{"formula": "Na2EuGe6O14", "sg": "C2", "xc": "r²SCAN", "net spin moment [μB/atom]": 0.30}
{"formula": "La8CoPt2", "sg": "C2/m", "xc": "r²SCAN", "net spin moment [μB/atom]": 0.07}
{"formula": "V13Al3", "sg": "Amm2", "xc": "r²SCAN", "net spin moment [μB/atom]": 0.07}
{"formula": "zeta-FeZn13", "xc": "r²SCAN", "net spin moment [μB/atom]": 0.11}